Relaxed structures from a DFT study of Cl on Se's site in WSe2 (P63/mmc)

They can include metastable forms and reference structures, such as a clean host or a free molecule. Learned potentials proposed many of the starting structures, and made any amorphous part.

A periodic cell (1 Cl, 79 Se and 40 W atoms, net moment 1 μB), relaxed in HSE06:
120
Lattice="6.564 -11.3692 0 3.282 0 12.96 -11.487 -8.5269 0" pbc="T T T"
Se -3.284 -18.95 1.584
Se -4.925 -16.108 1.586
Se -1.644 -16.108 1.585
Se -6.566 -13.266 1.582
Se -3.285 -13.268 1.582
Se -0.004 -13.265 1.582
Se 3.279 -13.265 1.582
Se -8.208 -10.423 1.583
Se -4.926 -10.424 1.581
Se -1.645 -10.424 1.581
Se 1.638 -10.423 1.582
Se 4.921 -10.423 1.583
Se -6.567 -7.581 1.583
Se -3.285 -7.581 1.581
Se -0.003 -7.58 1.581
Se 3.28 -7.58 1.583
Se -4.926 -4.738 1.582
Se -1.643 -4.738 1.582
Se 1.639 -4.738 1.582
Se -0.002 -1.896 1.583
W -4.925 -18.002 3.241
W -1.643 -18.002 3.241
W -6.566 -15.16 3.241
W -3.284 -15.161 3.243
W -0.002 -15.16 3.24
W -8.207 -12.318 3.239
W -4.925 -12.318 3.239
W -1.644 -12.318 3.239
W 1.638 -12.318 3.24
W 4.921 -12.318 3.24
W -9.848 -9.476 3.241
W -6.566 -9.476 3.24
W -3.285 -9.475 3.238
W -0.003 -9.475 3.238
W 3.28 -9.475 3.24
W -4.925 -6.633 3.239
W -1.643 -6.633 3.239
W 1.639 -6.633 3.239
W -3.284 -3.791 3.238
W -0.002 -3.791 3.239
Se -3.284 -18.95 4.898
Se -4.926 -16.108 4.899
Se -1.642 -16.108 4.899
Se -6.566 -13.265 4.897
Se -3.285 -13.265 4.897
Se -0.003 -13.265 4.898
Se 3.28 -13.266 4.896
Se -8.206 -10.423 4.897
Se -4.925 -10.423 4.896
Se -1.643 -10.421 4.895
Se 1.638 -10.421 4.895
Se 4.92 -10.423 4.897
Se -6.565 -7.581 4.897
Se -3.284 -7.58 4.896
Se -0.002 -7.58 4.896
Se 3.279 -7.58 4.897
Se -4.925 -4.738 4.896
Se -1.643 -4.738 4.896
Se 1.639 -4.738 4.897
Se -0.002 -1.897 4.897
Se -1.672 -12.288 8.011
Se 1.68 -12.287 8.012
Se -1.641 -17.986 8.077
Se -3.263 -15.177 8.077
Se 3.27 -15.176 8.077
Se 0.003 -15.149 8.085
Se -4.92 -12.319 8.066
Se 4.927 -12.32 8.068
Se -6.563 -9.468 8.067
Se -3.287 -9.462 8.056
Se 0.005 -9.466 8.056
Se 3.296 -9.463 8.058
Se 6.572 -9.473 8.069
Se -4.919 -6.614 8.076
Se -1.641 -6.627 8.067
Se 1.648 -6.628 8.065
Se 4.936 -6.632 8.07
Se -0.003 -3.792 8.071
Se 3.285 -3.789 8.067
Se 1.644 -0.947 8.067
W 0.004 -13.186 9.612
W -1.629 -16.113 9.746
W 1.635 -16.112 9.747
W -3.269 -13.271 9.716
W 3.275 -13.271 9.717
W -4.917 -10.418 9.718
W -1.646 -10.42 9.703
W 1.655 -10.419 9.704
W 4.926 -10.419 9.722
W 8.207 -10.426 9.729
W -6.561 -7.573 9.729
W -3.278 -7.581 9.726
W 0.004 -7.576 9.719
W 3.289 -7.578 9.723
W 6.575 -7.583 9.733
W -1.644 -4.74 9.733
W 1.644 -4.737 9.725
W 4.928 -4.736 9.724
W 0.003 -1.895 9.725
W 3.285 -1.894 9.724
Se -1.644 -18.017 11.39
Cl 0.003 -15.351 11.434
Se -3.274 -15.151 11.387
Se 3.282 -15.152 11.388
Se -4.909 -12.317 11.373
Se -1.61 -12.332 11.352
Se 1.617 -12.331 11.353
Se 4.917 -12.319 11.375
Se -6.557 -9.476 11.379
Se -3.271 -9.483 11.377
Se 0.005 -9.481 11.361
Se 3.282 -9.477 11.377
Se 6.564 -9.479 11.386
Se -4.912 -6.648 11.389
Se -1.634 -6.637 11.385
Se 1.646 -6.633 11.38
Se 4.928 -6.631 11.382
Se 0.004 -3.79 11.383
Se 3.287 -3.789 11.382
Se 1.643 -0.953 11.384

The perfect supercell (80 Se and 40 W atoms), relaxed in HSE06:
120
Lattice="6.564 -11.3692 0 3.282 0 12.96 -11.487 -8.5269 0" pbc="T T T"
Se -3.284 -18.948 1.582
Se -4.925 -16.106 1.582
Se -1.643 -16.106 1.582
Se -6.566 -13.263 1.582
Se -3.284 -13.263 1.582
Se -0.002 -13.263 1.582
Se 3.28 -13.263 1.582
Se -8.207 -10.421 1.582
Se -4.925 -10.421 1.582
Se -1.643 -10.421 1.582
Se 1.639 -10.421 1.582
Se 4.921 -10.421 1.582
Se -6.566 -7.579 1.582
Se -3.284 -7.579 1.582
Se -0.002 -7.579 1.582
Se 3.28 -7.579 1.582
Se -4.925 -4.737 1.582
Se -1.643 -4.737 1.582
Se 1.639 -4.737 1.582
Se -0.002 -1.894 1.582
W -4.925 -18 3.239
W -1.643 -18 3.239
W -6.566 -15.158 3.239
W -3.284 -15.158 3.239
W -0.002 -15.158 3.239
W -8.207 -12.316 3.239
W -4.925 -12.316 3.239
W -1.643 -12.316 3.239
W 1.639 -12.316 3.239
W 4.921 -12.316 3.239
W -9.848 -9.474 3.239
W -6.566 -9.474 3.239
W -3.284 -9.474 3.239
W -0.002 -9.474 3.239
W 3.28 -9.474 3.239
W -4.925 -6.631 3.239
W -1.643 -6.631 3.239
W 1.639 -6.631 3.239
W -3.284 -3.789 3.239
W -0.002 -3.789 3.239
Se -3.284 -18.948 4.897
Se -4.925 -16.106 4.897
Se -1.643 -16.106 4.897
Se -6.566 -13.263 4.897
Se -3.284 -13.263 4.897
Se -0.002 -13.263 4.897
Se 3.28 -13.263 4.897
Se -8.207 -10.421 4.897
Se -4.925 -10.421 4.897
Se -1.643 -10.421 4.897
Se 1.639 -10.421 4.897
Se 4.921 -10.421 4.897
Se -6.566 -7.579 4.897
Se -3.284 -7.579 4.897
Se -0.002 -7.579 4.897
Se 3.28 -7.579 4.897
Se -4.925 -4.736 4.897
Se -1.643 -4.736 4.897
Se 1.639 -4.736 4.897
Se -0.002 -1.894 4.897
Se -1.639 -18.002 8.063
Se -3.28 -15.16 8.063
Se 0.002 -15.16 8.063
Se 3.284 -15.16 8.063
Se -4.921 -12.317 8.063
Se -1.639 -12.317 8.063
Se 1.643 -12.317 8.063
Se 4.925 -12.317 8.063
Se -6.562 -9.475 8.063
Se -3.28 -9.475 8.063
Se 0.002 -9.475 8.063
Se 3.284 -9.475 8.063
Se 6.566 -9.475 8.063
Se -4.921 -6.633 8.063
Se -1.639 -6.633 8.063
Se 1.643 -6.633 8.063
Se 4.925 -6.633 8.063
Se 0.002 -3.79 8.063
Se 3.284 -3.79 8.063
Se 1.643 -0.948 8.063
W -1.639 -16.107 9.721
W 1.643 -16.107 9.721
W -3.28 -13.265 9.721
W 0.002 -13.265 9.721
W 3.284 -13.265 9.721
W -4.921 -10.423 9.721
W -1.639 -10.423 9.721
W 1.643 -10.423 9.721
W 4.925 -10.423 9.721
W 8.207 -10.423 9.721
W -6.562 -7.58 9.721
W -3.28 -7.58 9.721
W 0.002 -7.58 9.721
W 3.284 -7.58 9.721
W 6.566 -7.58 9.721
W -1.639 -4.738 9.721
W 1.643 -4.738 9.721
W 4.925 -4.738 9.721
W 0.002 -1.896 9.721
W 3.284 -1.896 9.721
Se -1.639 -18.002 11.378
Se -3.28 -15.16 11.378
Se 0.002 -15.16 11.378
Se 3.284 -15.16 11.378
Se -4.921 -12.317 11.378
Se -1.639 -12.317 11.378
Se 1.643 -12.317 11.378
Se 4.925 -12.317 11.378
Se -6.562 -9.475 11.378
Se -3.28 -9.475 11.378
Se 0.002 -9.475 11.378
Se 3.284 -9.475 11.378
Se 6.566 -9.475 11.378
Se -4.921 -6.633 11.378
Se -1.639 -6.633 11.378
Se 1.643 -6.633 11.378
Se 4.925 -6.633 11.378
Se 0.002 -3.79 11.378
Se 3.284 -3.79 11.378
Se 1.643 -0.948 11.378

A periodic cell (1 Cl, 79 Se and 40 W atoms, charge +1), relaxed in HSE06:
120
Lattice="6.564 -11.3692 0 3.282 0 12.96 -11.487 -8.5269 0" pbc="T T T"
Se -3.287 -18.949 1.583
Se -4.928 -16.107 1.583
Se -1.646 -16.107 1.583
Se -6.569 -13.265 1.583
Se -3.287 -13.264 1.583
Se -0.005 -13.264 1.583
Se 3.279 -13.263 1.584
Se -8.21 -10.422 1.582
Se -4.928 -10.422 1.583
Se -1.646 -10.422 1.583
Se 1.636 -10.422 1.583
Se 4.918 -10.425 1.584
Se -6.569 -7.58 1.582
Se -3.287 -7.58 1.583
Se -0.005 -7.58 1.582
Se 3.277 -7.58 1.583
Se -4.928 -4.738 1.583
Se -1.646 -4.738 1.583
Se 1.636 -4.738 1.583
Se -0.008 -1.894 1.584
W -4.928 -18.002 3.239
W -1.645 -18.001 3.239
W -6.569 -15.159 3.239
W -3.286 -15.159 3.239
W -0.004 -15.159 3.239
W -8.21 -12.317 3.239
W -4.927 -12.317 3.24
W -1.645 -12.317 3.24
W 1.636 -12.317 3.24
W 4.918 -12.317 3.244
W -9.851 -9.475 3.238
W -6.568 -9.474 3.239
W -3.286 -9.474 3.24
W -0.005 -9.475 3.24
W 3.277 -9.475 3.24
W -4.927 -6.632 3.239
W -1.646 -6.633 3.239
W 1.636 -6.633 3.239
W -3.286 -3.79 3.239
W -0.005 -3.79 3.239
Se -3.286 -18.949 4.895
Se -4.927 -16.106 4.896
Se -1.645 -16.106 4.896
Se -6.569 -13.265 4.896
Se -3.286 -13.264 4.897
Se -0.004 -13.264 4.896
Se 3.276 -13.265 4.897
Se -8.209 -10.422 4.895
Se -4.927 -10.422 4.896
Se -1.645 -10.422 4.897
Se 1.636 -10.422 4.897
Se 4.918 -10.421 4.898
Se -6.568 -7.58 4.896
Se -3.286 -7.58 4.897
Se -0.005 -7.58 4.896
Se 3.277 -7.58 4.896
Se -4.927 -4.738 4.896
Se -1.646 -4.738 4.896
Se 1.636 -4.738 4.896
Se -0.003 -1.896 4.897
Se -1.65 -17.998 8.06
Se -3.28 -15.158 8.068
Se -0.002 -15.16 8.066
Se 3.281 -15.161 8.067
Se -4.92 -12.316 8.068
Se -1.639 -12.317 8.066
Se 1.644 -12.319 8.065
Se 4.927 -12.327 8.06
Se -6.565 -9.485 8.06
Se -3.281 -9.476 8.066
Se 0.003 -9.473 8.064
Se 3.289 -9.475 8.065
Se 6.576 -9.47 8.06
Se -4.928 -6.635 8.066
Se -1.642 -6.631 8.065
Se 1.645 -6.627 8.065
Se 4.93 -6.629 8.066
Se -0.006 -3.783 8.06
Se 3.292 -3.783 8.06
Se 1.643 -0.948 8.059
W -1.641 -16.11 9.727
W 1.638 -16.108 9.724
W -3.279 -13.264 9.726
W 0.002 -13.265 9.724
W 3.286 -13.265 9.726
W -4.924 -10.421 9.727
W -1.638 -10.422 9.723
W 1.646 -10.423 9.721
W 4.939 -10.429 9.719
W 8.207 -10.417 9.713
W -6.577 -7.588 9.72
W -3.283 -7.581 9.722
W 0.002 -7.577 9.721
W 3.289 -7.576 9.722
W 6.568 -7.581 9.727
W -1.639 -4.736 9.725
W 1.644 -4.722 9.719
W 4.925 -4.735 9.727
W -0.002 -1.898 9.712
W 3.288 -1.897 9.713
Cl 1.643 -0.948 11.263
Se -1.643 -18.005 11.382
Se -3.279 -15.157 11.385
Se 0.002 -15.159 11.383
Se 3.28 -15.162 11.382
Se -4.918 -12.316 11.385
Se -1.637 -12.315 11.382
Se 1.643 -12.316 11.381
Se 4.929 -12.318 11.381
Se -6.567 -9.476 11.382
Se -3.278 -9.474 11.381
Se 0.006 -9.472 11.379
Se 3.291 -9.476 11.375
Se 6.569 -9.478 11.382
Se -4.929 -6.637 11.377
Se -1.64 -6.634 11.38
Se 1.645 -6.625 11.375
Se 4.926 -6.632 11.383
Se 0.003 -3.786 11.38
Se 3.283 -3.785 11.381

A periodic cell (1 Cl, 79 Se and 40 W atoms, charge +1), relaxed in HSE06:
120
Lattice="6.564 -11.3692 0 3.282 0 12.96 -11.487 -8.5269 0" pbc="T T T"
Se -3.283 -18.95 1.582
Se -4.922 -16.106 1.584
Se -1.644 -16.106 1.584
Se -6.565 -13.265 1.583
Se -3.283 -13.268 1.584
Se -0.001 -13.265 1.582
Se 3.282 -13.265 1.582
Se -8.206 -10.423 1.582
Se -4.924 -10.423 1.582
Se -1.642 -10.423 1.582
Se 1.64 -10.423 1.582
Se 4.922 -10.423 1.582
Se -6.565 -7.581 1.582
Se -3.282 -7.581 1.582
Se -0.001 -7.58 1.583
Se 3.281 -7.581 1.582
Se -4.923 -4.738 1.582
Se -1.641 -4.738 1.582
Se 1.64 -4.739 1.582
Se -0.001 -1.896 1.582
W -4.923 -18.002 3.239
W -1.642 -18.002 3.239
W -6.564 -15.16 3.239
W -3.283 -15.16 3.243
W -0.001 -15.16 3.238
W -8.205 -12.318 3.239
W -4.924 -12.318 3.239
W -1.641 -12.318 3.239
W 1.641 -12.318 3.239
W 4.923 -12.318 3.239
W -9.846 -9.476 3.239
W -6.565 -9.476 3.239
W -3.283 -9.476 3.239
W 0 -9.475 3.239
W 3.282 -9.475 3.239
W -4.923 -6.633 3.239
W -1.641 -6.633 3.239
W 1.641 -6.633 3.239
W -3.282 -3.791 3.239
W 0 -3.791 3.239
Se -3.282 -18.95 4.896
Se -4.925 -16.108 4.897
Se -1.64 -16.108 4.896
Se -6.565 -13.265 4.896
Se -3.282 -13.264 4.897
Se 0 -13.265 4.895
Se 3.282 -13.265 4.896
Se -8.205 -10.423 4.896
Se -4.924 -10.423 4.896
Se -1.641 -10.423 4.895
Se 1.641 -10.423 4.895
Se 4.923 -10.423 4.896
Se -6.564 -7.581 4.895
Se -3.282 -7.581 4.895
Se 0 -7.581 4.896
Se 3.282 -7.581 4.896
Se -4.923 -4.738 4.895
Se -1.641 -4.738 4.896
Se 1.641 -4.738 4.896
Se 0 -1.896 4.896
Se -1.643 -17.995 8.06
Se -3.274 -15.17 8.06
Se 0.006 -15.159 8.059
Se 3.286 -15.17 8.06
Se -4.911 -12.318 8.065
Se -1.624 -12.313 8.06
Se 1.637 -12.314 8.06
Se 4.923 -12.32 8.066
Se -6.556 -9.47 8.065
Se -3.271 -9.472 8.066
Se 0.007 -9.474 8.068
Se 3.285 -9.476 8.066
Se 6.568 -9.476 8.067
Se -4.908 -6.625 8.06
Se -1.634 -6.632 8.068
Se 1.648 -6.633 8.066
Se 4.93 -6.635 8.065
Se 0.005 -3.792 8.066
Se 3.29 -3.789 8.064
Se 1.644 -0.947 8.065
W -1.639 -16.11 9.712
W 1.651 -16.109 9.713
W -3.261 -13.272 9.719
W 0.006 -13.26 9.713
W 3.273 -13.273 9.72
W -4.912 -10.419 9.721
W -1.633 -10.424 9.727
W 1.646 -10.426 9.727
W 4.925 -10.424 9.724
W 8.211 -10.421 9.725
W -6.557 -7.564 9.719
W -3.276 -7.577 9.727
W 0.007 -7.579 9.726
W 3.288 -7.581 9.723
W 6.573 -7.581 9.726
W -1.638 -4.737 9.727
W 1.648 -4.737 9.723
W 4.932 -4.739 9.721
W 0.003 -1.897 9.722
W 3.288 -1.892 9.721
Cl 0.006 -15.16 11.263
Se -1.634 -17.998 11.38
Se -3.271 -15.161 11.381
Se 3.284 -15.161 11.382
Se -4.909 -12.319 11.375
Se -1.631 -12.321 11.382
Se 1.644 -12.321 11.382
Se 4.922 -12.322 11.377
Se -6.556 -9.468 11.375
Se -3.275 -9.474 11.383
Se 0.007 -9.473 11.385
Se 3.288 -9.474 11.383
Se 6.567 -9.478 11.382
Se -4.918 -6.628 11.381
Se -1.632 -6.632 11.385
Se 1.65 -6.631 11.382
Se 4.93 -6.631 11.381
Se 0.008 -3.79 11.381
Se 3.292 -3.788 11.378
Se 1.646 -0.949 11.38

The perfect supercell (80 Se and 40 W atoms), relaxed in DD-r2SCAN:
120
Lattice="6.564 -11.3692 0 3.282 0 12.96 -11.487 -8.5269 0" pbc="T T T"
Se -3.285 -18.949 1.579
Se -4.926 -16.106 1.579
Se -1.644 -16.106 1.579
Se -6.567 -13.264 1.579
Se -3.285 -13.264 1.579
Se -0.003 -13.264 1.579
Se 3.279 -13.264 1.579
Se -8.208 -10.422 1.579
Se -4.926 -10.422 1.579
Se -1.644 -10.422 1.579
Se 1.638 -10.422 1.579
Se 4.92 -10.422 1.579
Se -6.567 -7.579 1.579
Se -3.285 -7.579 1.579
Se -0.003 -7.579 1.579
Se 3.279 -7.579 1.579
Se -4.926 -4.737 1.579
Se -1.644 -4.737 1.579
Se 1.638 -4.737 1.579
Se -0.003 -1.895 1.579
W -4.925 -18.001 3.24
W -1.643 -18.001 3.24
W -6.566 -15.159 3.24
W -3.284 -15.159 3.24
W -0.002 -15.159 3.24
W -8.207 -12.316 3.24
W -4.925 -12.316 3.24
W -1.643 -12.316 3.24
W 1.639 -12.316 3.24
W 4.921 -12.316 3.24
W -9.848 -9.474 3.24
W -6.566 -9.474 3.24
W -3.284 -9.474 3.24
W -0.002 -9.474 3.24
W 3.28 -9.474 3.24
W -4.925 -6.632 3.24
W -1.643 -6.632 3.24
W 1.639 -6.632 3.24
W -3.284 -3.789 3.24
W -0.002 -3.789 3.24
Se -3.284 -18.948 4.901
Se -4.925 -16.106 4.901
Se -1.643 -16.106 4.901
Se -6.566 -13.264 4.901
Se -3.284 -13.264 4.901
Se -0.002 -13.264 4.901
Se 3.28 -13.264 4.901
Se -8.207 -10.422 4.901
Se -4.925 -10.422 4.901
Se -1.643 -10.422 4.901
Se 1.639 -10.422 4.901
Se 4.921 -10.422 4.901
Se -6.566 -7.579 4.901
Se -3.284 -7.579 4.901
Se -0.002 -7.579 4.901
Se 3.28 -7.579 4.901
Se -4.925 -4.737 4.901
Se -1.643 -4.737 4.901
Se 1.639 -4.737 4.901
Se -0.002 -1.895 4.901
Se -1.639 -18.001 8.059
Se -3.28 -15.159 8.059
Se 0.002 -15.159 8.059
Se 3.284 -15.159 8.059
Se -4.921 -12.317 8.059
Se -1.639 -12.317 8.059
Se 1.643 -12.317 8.059
Se 4.925 -12.317 8.059
Se -6.562 -9.475 8.059
Se -3.28 -9.475 8.059
Se 0.002 -9.475 8.059
Se 3.284 -9.475 8.059
Se 6.566 -9.475 8.059
Se -4.921 -6.632 8.059
Se -1.639 -6.632 8.059
Se 1.643 -6.632 8.059
Se 4.925 -6.632 8.059
Se 0.002 -3.79 8.059
Se 3.284 -3.79 8.059
Se 1.643 -0.948 8.059
W -1.639 -16.107 9.72
W 1.643 -16.107 9.72
W -3.28 -13.264 9.72
W 0.002 -13.264 9.72
W 3.284 -13.264 9.72
W -4.921 -10.422 9.72
W -1.639 -10.422 9.72
W 1.643 -10.422 9.72
W 4.925 -10.422 9.72
W 8.207 -10.422 9.72
W -6.562 -7.58 9.72
W -3.28 -7.58 9.72
W 0.002 -7.58 9.72
W 3.284 -7.58 9.72
W 6.566 -7.58 9.72
W -1.639 -4.737 9.72
W 1.643 -4.737 9.72
W 4.925 -4.737 9.72
W 0.002 -1.895 9.72
W 3.284 -1.895 9.72
Se -1.638 -18.001 11.381
Se -3.279 -15.159 11.381
Se 0.003 -15.159 11.381
Se 3.285 -15.159 11.381
Se -4.92 -12.317 11.381
Se -1.638 -12.317 11.381
Se 1.644 -12.317 11.381
Se 4.926 -12.317 11.381
Se -6.561 -9.474 11.381
Se -3.279 -9.474 11.381
Se 0.003 -9.474 11.381
Se 3.285 -9.474 11.381
Se 6.567 -9.474 11.381
Se -4.92 -6.632 11.381
Se -1.638 -6.632 11.381
Se 1.644 -6.632 11.381
Se 4.926 -6.632 11.381
Se 0.003 -3.79 11.381
Se 3.285 -3.79 11.381
Se 1.644 -0.948 11.381

The perfect supercell (80 Se and 40 W atoms), relaxed in HISS:
120
Lattice="6.564 -11.3692 0 3.282 0 12.96 -11.487 -8.5269 0" pbc="T T T"
Se -3.286 -18.948 1.594
Se -4.927 -16.106 1.594
Se -1.645 -16.106 1.594
Se -6.568 -13.264 1.594
Se -3.286 -13.264 1.594
Se -0.004 -13.264 1.594
Se 3.278 -13.264 1.594
Se -8.209 -10.422 1.594
Se -4.927 -10.422 1.594
Se -1.645 -10.422 1.594
Se 1.637 -10.422 1.594
Se 4.919 -10.422 1.594
Se -6.568 -7.579 1.594
Se -3.286 -7.579 1.594
Se -0.004 -7.579 1.594
Se 3.278 -7.579 1.594
Se -4.927 -4.737 1.594
Se -1.645 -4.737 1.594
Se 1.637 -4.737 1.594
Se -0.004 -1.895 1.594
W -4.927 -18.001 3.24
W -1.645 -18.001 3.24
W -6.568 -15.159 3.24
W -3.286 -15.159 3.24
W -0.004 -15.159 3.24
W -8.209 -12.316 3.24
W -4.927 -12.316 3.24
W -1.645 -12.316 3.24
W 1.637 -12.316 3.24
W 4.919 -12.316 3.24
W -9.85 -9.474 3.24
W -6.568 -9.474 3.24
W -3.286 -9.474 3.24
W -0.004 -9.474 3.24
W 3.278 -9.474 3.24
W -4.927 -6.632 3.24
W -1.645 -6.632 3.24
W 1.637 -6.632 3.24
W -3.286 -3.789 3.24
W -0.004 -3.789 3.24
Se -3.285 -18.948 4.885
Se -4.926 -16.106 4.885
Se -1.644 -16.106 4.885
Se -6.567 -13.264 4.885
Se -3.285 -13.264 4.885
Se -0.003 -13.264 4.885
Se 3.279 -13.264 4.885
Se -8.208 -10.421 4.885
Se -4.926 -10.421 4.885
Se -1.644 -10.421 4.885
Se 1.638 -10.421 4.885
Se 4.92 -10.421 4.885
Se -6.567 -7.579 4.885
Se -3.285 -7.579 4.885
Se -0.003 -7.579 4.885
Se 3.279 -7.579 4.885
Se -4.926 -4.737 4.885
Se -1.644 -4.737 4.885
Se 1.638 -4.737 4.885
Se -0.003 -1.895 4.885
Se -1.638 -18.002 8.075
Se -3.279 -15.159 8.075
Se 0.003 -15.159 8.075
Se 3.285 -15.159 8.075
Se -4.92 -12.317 8.075
Se -1.638 -12.317 8.075
Se 1.644 -12.317 8.075
Se 4.926 -12.317 8.075
Se -6.561 -9.475 8.075
Se -3.279 -9.475 8.075
Se 0.003 -9.475 8.075
Se 3.285 -9.475 8.075
Se 6.567 -9.475 8.075
Se -4.92 -6.632 8.075
Se -1.638 -6.632 8.075
Se 1.644 -6.632 8.075
Se 4.926 -6.632 8.075
Se 0.003 -3.79 8.075
Se 3.285 -3.79 8.075
Se 1.644 -0.948 8.075
W -1.637 -16.107 9.72
W 1.645 -16.107 9.72
W -3.278 -13.264 9.72
W 0.004 -13.264 9.72
W 3.286 -13.264 9.72
W -4.919 -10.422 9.72
W -1.637 -10.422 9.72
W 1.645 -10.422 9.72
W 4.927 -10.422 9.72
W 8.209 -10.422 9.72
W -6.56 -7.58 9.72
W -3.278 -7.58 9.72
W 0.004 -7.58 9.72
W 3.286 -7.58 9.72
W 6.568 -7.58 9.72
W -1.637 -4.738 9.72
W 1.645 -4.738 9.72
W 4.927 -4.738 9.72
W 0.004 -1.895 9.72
W 3.286 -1.895 9.72
Se -1.637 -18.001 11.366
Se -3.278 -15.159 11.366
Se 0.004 -15.159 11.366
Se 3.286 -15.159 11.366
Se -4.919 -12.317 11.366
Se -1.637 -12.317 11.366
Se 1.645 -12.317 11.366
Se 4.927 -12.317 11.366
Se -6.56 -9.475 11.366
Se -3.278 -9.475 11.366
Se 0.004 -9.475 11.366
Se 3.286 -9.475 11.366
Se 6.568 -9.475 11.366
Se -4.919 -6.632 11.366
Se -1.637 -6.632 11.366
Se 1.645 -6.632 11.366
Se 4.927 -6.632 11.366
Se 0.004 -3.79 11.366
Se 3.286 -3.79 11.366
Se 1.645 -0.948 11.366

The perfect supercell (80 Se and 40 W atoms), relaxed in r2SCAN:
120
Lattice="6.564 -11.3692 0 3.282 0 12.96 -11.487 -8.5269 0" pbc="T T T"
Se -3.282 -18.949 1.573
Se -4.923 -16.106 1.573
Se -1.641 -16.106 1.573
Se -6.564 -13.264 1.573
Se -3.282 -13.264 1.573
Se 0 -13.264 1.573
Se 3.282 -13.264 1.573
Se -8.205 -10.422 1.573
Se -4.923 -10.422 1.573
Se -1.641 -10.422 1.573
Se 1.641 -10.422 1.573
Se 4.923 -10.422 1.573
Se -6.564 -7.579 1.573
Se -3.282 -7.579 1.573
Se 0 -7.579 1.573
Se 3.282 -7.579 1.573
Se -4.923 -4.737 1.573
Se -1.641 -4.737 1.573
Se 1.641 -4.737 1.573
Se 0 -1.895 1.573
W -4.923 -18.001 3.24
W -1.641 -18.001 3.24
W -6.564 -15.159 3.24
W -3.282 -15.159 3.24
W 0 -15.159 3.24
W -8.205 -12.317 3.24
W -4.923 -12.317 3.24
W -1.641 -12.317 3.24
W 1.641 -12.317 3.24
W 4.923 -12.317 3.24
W -9.846 -9.474 3.24
W -6.564 -9.474 3.24
W -3.282 -9.474 3.24
W 0 -9.474 3.24
W 3.282 -9.474 3.24
W -4.923 -6.632 3.24
W -1.641 -6.632 3.24
W 1.641 -6.632 3.24
W -3.282 -3.79 3.24
W 0 -3.79 3.24
Se -3.282 -18.949 4.907
Se -4.923 -16.106 4.907
Se -1.641 -16.106 4.907
Se -6.564 -13.264 4.907
Se -3.282 -13.264 4.907
Se 0 -13.264 4.907
Se 3.282 -13.264 4.907
Se -8.205 -10.422 4.907
Se -4.923 -10.422 4.907
Se -1.641 -10.422 4.907
Se 1.641 -10.422 4.907
Se 4.923 -10.422 4.907
Se -6.564 -7.579 4.907
Se -3.282 -7.579 4.907
Se 0 -7.579 4.907
Se 3.282 -7.579 4.907
Se -4.923 -4.737 4.907
Se -1.641 -4.737 4.907
Se 1.641 -4.737 4.907
Se 0 -1.895 4.907
Se -1.641 -18.001 8.053
Se -3.282 -15.159 8.053
Se 0 -15.159 8.053
Se 3.282 -15.159 8.053
Se -4.923 -12.317 8.053
Se -1.641 -12.317 8.053
Se 1.641 -12.317 8.053
Se 4.923 -12.317 8.053
Se -6.564 -9.474 8.053
Se -3.282 -9.474 8.053
Se 0 -9.474 8.053
Se 3.282 -9.474 8.053
Se 6.564 -9.474 8.053
Se -4.923 -6.632 8.053
Se -1.641 -6.632 8.053
Se 1.641 -6.632 8.053
Se 4.923 -6.632 8.053
Se 0 -3.79 8.053
Se 3.282 -3.79 8.053
Se 1.641 -0.947 8.053
W -1.641 -16.106 9.72
W 1.641 -16.106 9.72
W -3.282 -13.264 9.72
W 0 -13.264 9.72
W 3.282 -13.264 9.72
W -4.923 -10.422 9.72
W -1.641 -10.422 9.72
W 1.641 -10.422 9.72
W 4.923 -10.422 9.72
W 8.205 -10.422 9.72
W -6.564 -7.579 9.72
W -3.282 -7.579 9.72
W 0 -7.579 9.72
W 3.282 -7.579 9.72
W 6.564 -7.579 9.72
W -1.641 -4.737 9.72
W 1.641 -4.737 9.72
W 4.923 -4.737 9.72
W 0 -1.895 9.72
W 3.282 -1.895 9.72
Se -1.641 -18.001 11.387
Se -3.282 -15.159 11.387
Se 0 -15.159 11.387
Se 3.282 -15.159 11.387
Se -4.923 -12.317 11.387
Se -1.641 -12.317 11.387
Se 1.641 -12.317 11.387
Se 4.923 -12.317 11.387
Se -6.564 -9.474 11.387
Se -3.282 -9.474 11.387
Se 0 -9.474 11.387
Se 3.282 -9.474 11.387
Se 6.564 -9.474 11.387
Se -4.923 -6.632 11.387
Se -1.641 -6.632 11.387
Se 1.641 -6.632 11.387
Se 4.923 -6.632 11.387
Se 0 -3.79 11.387
Se 3.282 -3.79 11.387
Se 1.641 -0.947 11.387
